1. TiMo2Pt (P42/mmc, No. 131): PBEsol average DOS within approximately ±0.2 eV of the Fermi level 1.238 states/eV per atom
2. ZrMo3N2 (Amm2, No. 38): r²SCAN+D3(BJ) average DOS within approximately ±0.2 eV of the Fermi level 0.580 states/eV per atom